{"compound": "In2SiS", "space_group": "R3m, No. 160", "method": "r2SCAN meta-GGA", "density of states within about 0.4 eV of the Fermi level [states/eV per atom]": 0.147}
{"compound": "Cd5ZnS3Se3", "space_group": "P3m1", "system": "neutral S vacancy (site 1 of 3), 48-atom cell", "method": "r2SCAN meta-GGA", "mean outward shift of the defect site's first shell of neighbours [Å]": -0.228, "largest shift of a host atom [Å]": 0.808}
{"compound": "BaSrTi2O6", "space_group": "Cm", "method": "GGA-PBEsol", "lattice constant a [Å]": 5.581, "lattice constant b [Å]": 5.573, "lattice constant c [Å]": 7.874}
{"compound": "ScYO3", "space_group": "Cm", "measured": "ScYO3 (amorphous): static permittivity = 17 (film)", "method": "GGA-PBEsol", "static permittivity": 36.2}
{"compound": "NaZnSb", "space_group": "P4/nmm, No. 129", "system": "(100) surface, 4.4 Å film", "method": "RPBE", "calculated band gap [eV]": 0.73}
{"compound": "fluorite-type CoSi2", "space_group": "Fm-3m, No. 225", "system": "(111) surface, 12.4 Å film", "measured": "CoSi2 (Fm-3m): work function = 4.62 eV (polycrystal)", "method": "vdW-DF", "work function [eV]": 4.99}
{"compound": "AlIn2Ga9Se3S9", "space_group": "P31m", "method": "DFT-LDA", "remark": "doubtful: it includes the strain energy of another functional's geometry", "energy of mixing from InGa3SeS3 and AlGa3SeS3 in the P3m1 structure [meV/atom]": -7.382}
{"compound": "Sb4SeS5", "space_group": "P21/m", "system": "P substituting for Se, 1 in 4", "method": "r2SCAN meta-GGA", "calculated widest gap near the Fermi level [eV]": 1.149, "calculated gap between filled and empty levels [eV]": 0.000}
{"compound": "TiCoNiAl", "space_group": "P4mm, No. 99", "system": "(110) surface, 8.3 Å film", "method": "GGA-PBEsol", "work function [eV]": 4.43}
{"compound": "YSc2InN4", "space_group": "I-4m2", "method": "RPBE", "calculated band gap [eV]": 0.77}
{"compound": "MnNbP2", "space_group": "P-3m1", "system": "(10-10) surface, 8.6 Å film", "method": "GGA-PBE", "net moment [μB per atom]": 0.74}
{"compound": "Hf2Ti2NbC2N3", "space_group": "Imm2, No. 44", "method": "GGA-PBE", "remark": "doubtful: it includes the strain energy of another functional's geometry", "energy of formation [eV per atom]": -1.33}
{"compound": "Sb2Se2Te", "system": "As substituting for Te in a sheet, 14.3% As", "method": "GGA-PBE", "work function [eV]": 5.46}
{"compound": "NbTi3O8", "space_group": "Cmmm, No. 65", "method": "DFT-LDA", "density of states within about 0.4 eV of the Fermi level [states/eV per atom]": 0.495}
{"compound": "TlIn2P3", "space_group": "P3m1, No. 156", "system": "(11-20) surface, 8.4 Å film", "method": "GGA-PBEsol", "electron affinity [eV]": 4.19}
{"compound": "In3Al2GaSe3Te3", "system": "atomically thin sheet", "method": "HSE06 hybrid DFT", "remark": "doubtful", "ionization potential [eV]": 5.26}
{"compound": "ordered Sc0.5Ga0.5N", "space_group": "P3m1, No. 156", "method": "PET-OMAD-S (machine-learned potential)", "volume [Å³ per atom]": 12.7}
{"compound": "ordered Rb0.5K0.5Cl", "space_group": "P4/mmm, No. 123", "system": "(110) surface, 13.1 Å film", "method": "GGA-PBE", "electron affinity [eV]": 1.30}
{"compound": "YAgGe", "space_group": "P31m, No. 157", "system": "Si substituting for Ge (next to 3 Ag and 6 Y), 1 in 9", "method": "PET-OMat-S (machine-learned potential)", "substitution energy [eV]": 0.18}
{"compound": "InGaNSb", "space_group": "R3m", "method": "GGA-PBEsol", "energy of formation [eV per atom]": 0.10}
{"compound": "TiGe3O8", "space_group": "P2", "method": "GGA-PBEsol", "density [g/cm³]": 5.745, "mean distance to the nearest neighbour [Å]": 1.873, "lattice constant a [Å]": 4.403, "lattice constant b [Å]": 5.369, "lattice constant c [Å]": 4.816, "β of the conventional cell [°]": 91.01}
{"compound": "Hf2ZrS3Se3", "system": "atomically thin sheet", "method": "r2SCAN meta-GGA", "calculated widest gap near the Fermi level [eV]": 1.071, "calculated gap between filled and empty levels [eV]": 1.071}
{"compound": "FeCoNi", "space_group": "P3m1, No. 156", "system": "(11-20) surface, 3.8 Å film", "method": "GGA-PBE", "net moment [μB per atom]": 1.79}
{"compound": "chalcopyrite CuInTe2", "system": "(110) surface, 4.5 Å film", "method": "r2SCAN meta-GGA", "ionization potential [eV]": 4.96}
{"compound": "Ge2PBr", "space_group": "Pmn21, No. 31", "method": "DFT-LDA", "volume [Å³ per atom]": 21.7}
{"compound": "ordered AlSe0.5S0.5", "system": "P substituting for Se in a sheet, 1 in 9", "method": "GGA-PBE", "ionization potential [eV]": 5.58}
{"compound": "Tc", "system": "(0001)-cut slab, about 9 Å thick, with Fe for the outermost Tc", "method": "DFT-LDA", "density of states within about 0.2 eV of the Fermi level [states/eV per atom]": 1.934, "spin polarisation near the Fermi level [%]": -58.67, "largest spin moment on one atom [μB]": 2.740}
{"compound": "MnZn5O6", "space_group": "P3m1, No. 156", "system": "Ga substituting for Zn (site 4 of 5), 6.67% Ga", "method": "GGA-PBEsol", "net spin moment of the cell [μB]": 14.95, "largest spin moment on one atom [μB]": 4.347}
{"compound": "AlN", "space_group": "F-43m", "system": "Se substituting for N, 1 in 27", "method": "SevenNet-0+D3(BJ) (machine-learned potential)", "substitution energy [eV]": 4.03}
{"compound": "3R-NbS2", "system": "atomically thin sheet, 1 layer", "method": "PBE+D3(BJ)", "mean distance to the nearest neighbour [Å]": 2.471, "height between the outermost atoms [Å]": 3.134, "lattice constant a [Å]": 3.309}
{"compound": "InN", "system": "(10-10) surface, 9.3 Å film", "method": "HSE06 hybrid DFT", "ionization potential [eV]": 5.63}
{"compound": "B1 RbCl", "system": "(001) surface, 19.6 Å film", "method": "GGA-PBEsol", "mean distance to the nearest neighbour [Å]": 3.256, "distance between the film's outermost nuclei [Å]": 16.35, "shortest distance between two atoms [Å]": 3.239}